Within DD-RSH-CAM, B on Zn's site in Zn4SeS3 (P-43m) (an ordered alloy) is found to have a distance from the B atom to its nearest neighbour, S (charge +1) of 1.97 Å, a displacement of the B atom from the lattice site (charge +1) of 0.02 Å, a distance from the B atom to its nearest neighbour, S (charge -1) of 1.90 Å and a displacement of the B atom from the lattice site (charge -1) of 1.16 Å.